SOGGA gives a (100) film of MoCs2OF5 (roughly 10 Å in thickness, a {110} face of the cubic parent, outermost fluorine substituted with bromine) a VBM depth below vacuum of 4.91 eV. r2SCAN+rVV10 predicts that a sheet of monoclinic AsSe2 [C2/m, monoclinic] (2-layer-thick film) has a VBM depth below vacuum of 5.18 eV. rVV10 gives a sheet of monoclinic HfTl2Se3 [P2_1/m, monoclinic] (2-layer-thick film) a VBM depth below vacuum of 3.96 eV. optPBE-vdW predicts that the cubic ReRb2Br6(110) surface [Fm-3m, cubic] (11.1 Å thick film) (remark: not the ground state) has a VBM depth below vacuum of 5.72 eV. HSE06 gives the (110) face of monoclinic Sr2SiO4 (strontium orthosilicate) [P2_1/m, monoclinic] (7.7 Å thick film) a VBM depth below vacuum of 4.67 eV. MS-PBEl gives the (100) surface of Ag2GeO3 [Cmc21] (14.5 Å film) a VBM depth below vacuum of 5.53 eV. LDA predicts that the monoclinic GeSi5(010) surface [P2_1/m, monoclinic] (7.7 Å layer with hydrogen surface passivation) has a VBM depth below vacuum of 4.79 eV. HSE06 predicts that the (001) surface of GaTaO4 [C2/m] (6.4 Å film) has a VBM depth below vacuum of 7.88 eV. LDA predicts that the monoclinic In2S2Se(001) surface [C2/c, monoclinic] (11.9 Å thick film) has a VBM depth below vacuum of 6.37 eV. PBEsol gives the (010) surface of InGa3PSb3 [P1] (6.4 Å film) a VBM depth below vacuum of 4.72 eV. optB86b-vdW predicts that the tetragonal Y2Be2SiO7(100) surface [P-42_1m, tetragonal] (10.9 Å thick film) has a VBM depth below vacuum of 5.97 eV. PBEsol+D3 predicts that the orthorhombic TlNa4I5(010) surface [Immm, orthorhombic] (6.6 Å thick film) has a VBM depth below vacuum of 5.73 eV.